Formula	Symmetry	Functional	Remark	Mixing enthalpy with respect to I4/mcm SrZrO$_3$ and I4/mcm CaZrO$_3$ [meV/atom]
tetragonal SrCa$_3$Zr$_4$O$_{12}$	No. 111	TM	doubtful: the cell and its end members may not have kept one structure	2.023